Simulation summary

| Compound | Symmetry | Case | Functional | Result |
|---|---|---|---|---|
| AlSnO3 | P-31m | (10-10) surface, 8.6 Å film | HSE | mean NN distance 1.837 Å; slab thickness between the outermost nuclei 7.596 Å; minimum interatomic distance 1.757 Å |
| RuCaBN(1 0 0) slab | No. 129 | 5.4 Å thick layer | r²SCAN | mean NN distance 1.839 Å; slab thickness between the outermost nuclei 3.499 Å; minimum interatomic distance 1.327 Å |
| AuYO(1 0 0) slab | No. 129 | 7.6 Å thick layer | r²SCAN | mean NN distance 2.400 Å; slab thickness between the outermost nuclei 5.856 Å; minimum interatomic distance 2.126 Å |
| ZrTa2Al4 | I4/mmm | (101) surface, 12.6 Å film | r²SCAN | mean NN distance 2.678 Å; slab thickness between the outermost nuclei 10.90 Å; minimum interatomic distance 2.617 Å |
| AuPdPt2Mg4(10-10) slab | No. 166 | 3.9 Å thick layer | r²SCAN | mean NN distance 2.598 Å; slab thickness between the outermost nuclei 3.027 Å; minimum interatomic distance 2.522 Å |
| AlAu2 | - | (110) film, ≈10 Å thick, Au → Ag substitution at the outermost Au sites | GGA-PBEsol | mean NN distance 2.562 Å; thickness excluding van der Waals radii 9.060 Å; nearest-neighbor distance between a substituted site and the rest of the film 2.602 Å |
| Zn3Zr2(1 0 0) slab | No. 127 | 9.7 Å thick layer | r²SCAN | mean NN distance 2.619 Å; slab thickness between the outermost nuclei 8.509 Å; minimum interatomic distance 2.460 Å |
| TiSi2C3(0 1 0) slab | No. 44 | 9.6 Å thick layer | HSE | mean NN distance 1.855 Å; slab thickness between the outermost nuclei 8.003 Å; minimum interatomic distance 1.784 Å |
| MoRh3Al2 | P4/mmm | (110) surface, 4.0 Å film | r²SCAN | mean NN distance 2.520 Å; slab thickness between the outermost nuclei 2.117 Å; minimum interatomic distance 2.514 Å |
| LaPtBN | P4/nmm | (100) surface, 7.6 Å film | r²SCAN | mean NN distance 1.888 Å; slab thickness between the outermost nuclei 5.964 Å; minimum interatomic distance 1.409 Å |
| AlIn2ScN4(11-20) slab | No. 160 | 4.7 Å thick layer | r²SCAN | mean NN distance 2.076 Å; slab thickness between the outermost nuclei 3.426 Å; minimum interatomic distance 1.917 Å |
| UNa2O3(0 1 0) slab | No. 12 | 15.3 Å thick layer | GGA-PBEsol | mean NN distance 2.240 Å; slab thickness between the outermost nuclei 13.58 Å; minimum interatomic distance 1.935 Å |